Simulation summary

When a C atom (in C6H18N3Ti; bonded to 3 H and N; one of 2 alike) of the adsorbed product of the step N-Ti(NEtMe)3* + NH3 → N-Ti(NH2)(NEtMe)2* + HNEtMe (earlier: Ti(NEtMe)4 binds at N-H and loses NEtMe as HNEtMe) on TiN(111) with NH adsorbed at 100% of the lattice positions that the next N atoms would occupy (coverage 1.08 × 10¹⁴ cm⁻²) is calculated with r²SCAN ΔSCF on r²SCAN+rVV10 geometries (remark: not checked against measurements; an idealized termination; the product may have lower forms), the initial-state part of the C 1s shift (relative to C bonded to 3 H and N in gaseous Ti(NEtMe)4, a mean over 4 such atoms, after adding the adsorbate-free surface's work function) is -0.87 eV. When an O atom (bonded to 2 In and 1 Ga; 3.10 Å from the defect) at an O vacancy holding one H (charge -1; as H on metal; the missing O was bonded to 3 In and 1 Zn; nearest metals Zn at 2.1 Å, In at 2.3 Å, In at 2.5 Å, In at 2.5 Å and In at 2.8 Å) in amorphous InGaZnO4 of low density (5.53 g/cm³) is calculated with DFT (r2SCAN) (remark: not checked against measurements; a learned potential made the glass; it may ionize in a larger cell; metals trap two of the electrons, and in HSE06 such forms are almost never as stable as charge +1; without the cell's charged background, about 0.2 eV higher per unit of positive charge; with the core hole its sign may differ), the initial-state O 1s binding-energy shift (relative to its element's mean in the defect-free film) is 0.10 eV and the initial-state O 1s binding-energy shift (relative to the same atom without the defect) is -0.17 eV. When a perovskite cell of 8 BaTiO3 units with co-substitution of 3 Ba by Nd and 3 Ti by Al (space group P1, single quasi-random configuration, relaxed stress-free cell, referred to pseudocubic axes a ≤ b ≤ c) is calculated with DFT (PBEsol) (remark: the same calculation in r2SCAN+rVV10 missed its lab check; the cell is polar, so this may be a frozen ferroelectric's response), the soft-mode frequency along a is 147 cm-1, the soft-mode frequency along b is 47 cm-1, the soft-mode frequency along c is 63 cm-1, the soft-mode share of the ionic permittivity along a is 0.24, the soft-mode share of the ionic permittivity along b is 0.85 and the soft-mode share of the ionic permittivity along c is 0.17. We ran PBEsol on HSE06 geometries on S on O's site next to Ti on Hf's site in monoclinic HfO2 [P21/c] (charge -1, spin 1/2, on the O site with 3 Hf at a mean 2.08 Å, about C1 symmetry, nucleus: O with 1 Ti at 2.02 Å and 3 Hf at 2.10 to 2.20 Å, 2.02 Å from the atom with the most spin) and found that its isotropic ¹⁷O hyperfine coupling a is 3.01 MHz, its axial ¹⁷O hyperfine coupling b (A∥ = a + 2b) is -2.74 MHz and its net spin on the atom (in its Voronoi cell) is 0.027 electrons. When solid Ga(hfac)(Me)2 (I41/a molecular crystal, 8 f.u. per primitive unit cell, hypothetical packing using the In analogue as template, disorder reduced to one ordered configuration) is calculated with rev-vdW-DF2 (remark: this method missed its lab check on differences between like compounds; probably too high, as the crystal has no thermal expansion or disorder), the sublimation entropy at 298 K and 1 bar is 221 J/(mol K). When a Ga_{Zn} center in MgZn3Se4 [P-43m] (alloy with an ordered atomic arrangement) is calculated with DD-RSH-CAM (remark: a lower state may be missing; this method missed its lab check), the transition level above valence band (+1/-1) is 3.15 eV and the transition level below conduction band (+1/-1) is 0.22 eV. When the bond-breaking step Zn(C2H5)2* → Zn(C2H5)* + C2H5* on Mo(110) with a pre-adsorbed (Cp) layer of 2.3 nm⁻² (1.75 nm² surface supercell) is calculated with harmonic transition-state theory on optB88-vdW//rev-vdW-DF2 (remark: the same calculation in rev-vdW-DF2 missed its lab check on clean surfaces' barriers; no saddle was found on the path; may be too fast, as any rise to the separated fragments isn't counted), the log10 of the forward rate constant in s⁻¹ (200 °C) is 12.6, the log10 of the forward rate constant in s⁻¹ (300 °C) is 12.9, the log10 of the forward rate constant in s⁻¹ (400 °C) is 13.0 and the log10 of the reaction probability per collision from the gas (300 °C, if the layer doesn't block it) is 0.0. When Ge_1 on Ag(111) is calculated with RPBE (remark: the same calculation in r2SCAN+rVV10 missed its lab check on barriers), the hopping diffusion barrier in the easiest direction is 0.055 eV and the barrier for exchange with a surface atom is 0.472 eV. When Nb on Ga's site in beta-Ga2O3 [C2/m] (charge +1, spin 1/2, on the Ga site with 6 O at a mean 2.00 Å, about Cs symmetry, nucleus: O with 2 Ga at 1.85 to 1.97 Å and 1 Nb at 2.00 Å, 2.0 Å from the atom with the most spin, mean of 2 alike) is calculated with PBEsol on HSE06 geometries, the isotropic ¹⁷O hyperfine coupling a is 3.93 MHz, the axial ¹⁷O hyperfine coupling b (A∥ = a + 2b) is -3.99 MHz, the quadrupole coupling eQVzz/h of ¹⁷O is -3.10 MHz and the net spin on the atom (in its Voronoi cell) is 0.041 electrons. We ran hybrid DFT (HSE06) on Ga on In's site next to N on O's site in bixbyite In2O3 [Ia-3] (charge +3, spin 1, on the In site with 6 O at a mean 2.19 Å, about C1 symmetry, nucleus: O with 1 N at 1.25 Å and 2 In at 2.44 to 2.48 Å, 1.25 Å from the atom with the most spin) (remark: the ground state is unsure) and found that its net p spin on the atom (in its PAW sphere) is 0.496 electrons. We ran hybrid DFT (HSE06) on a C vacancy near the interface of SiO2 on 4H-SiC(11-20) (0.7 Å into the 4H-SiC from interface 1, at a site bonded to 4 Si) (remark: one site in one model; includes a wider rearrangement of the stack; not converged with the cell's size; this method missed its lab check) and found that its transition level above valence band of 4H-SiC (+2/+1) is 1.18 eV, its transition level below conduction band of 4H-SiC (+2/+1) is 1.96 eV, its transition level above valence band of amorphous SiO2 (+2/+1) is 3.58 eV and its transition level below conduction band of amorphous SiO2 (+2/+1) is 3.89 eV. When an Al vacancy near the Si3N4/polar-Al0.25Ga0.75N interfaces (3.9 Å deep in Al0.25Ga0.75N from interface 2, the N-polar (000-1) face of Al0.25Ga0.75N in contact with Si3N4, 4-fold N coordinated) is calculated with HISS (remark: one site in one model; the same calculation in HSE06 missed its lab check), the effective correlation energy U (charge 0) is 0.60 eV. When In on Si's site next to S on Si's site in diamond cubic Si [Fd-3m] (net spin 0 μB at charge +1 and 1 μB at charge 0) is calculated with hybrid DFT (HSE06), the mass-weighted displacement ΔQ between the charge states (+1/0) is 1.13 amu^½ Å and the largest displacement of an atom between the charge states (+1/0) is 0.08 Å. We ran HSE06-D3(BJ)//r²SCAN+rVV10 with a ωB97M-V cluster correction on the etch step (*O)SiF3 + CF3(g) → *O• + SiF3(CF3)(g) (CF3• breaking the last Si-O back bond, from the Si side; once the site has reacted with 2 HF) on α-cristobalite SiO2(101) with 4.9 F per nm² (1.63 nm² cell) (remark: not checked against measurements) and found that its adsorption energy before reaction (negative if bound) is -0.11 eV, its reaction energy (from the separated reactants to the separated products) is 2.61 eV, its reaction energy (from the separated reactants to the adsorbed products, before desorption) is 2.23 eV and its desorption energy of the gaseous product is 0.38 eV. We ran ωB97M-V//ωB97X-D3(BJ) on gaseous Ge(hmds)(OH) (name: (bis(trimethylsilyl)amido)(hydroxo)germanium) and found that its Ge 4p share of the extra electron's orbital in the relaxed anion is 84 %, its O 2p share of the extra electron's orbital in the relaxed anion is 8 % and its root-mean-square radius of the extra electron's orbital in the relaxed anion is 2.0 Å. We ran PBEsol ΔSCF on r²SCAN geometries on N on C's site next to Si on C's site in 4H-SiC [P63mc] (4H polytype, charge +1, on the C site with 4 Si at 1.89 Å and the C site with 4 Si at 1.88 to 1.90 Å, atom: Si with 4 Si at 2.14 to 2.16 Å, part of the defect) (remark: such values missed their lab check; the frozen core may make Si's shifts 10 to 20% too large) and found that its core-level Si 2p binding-energy shift (relative to the mean over Si's sites in the perfect crystal) is -2.39 eV.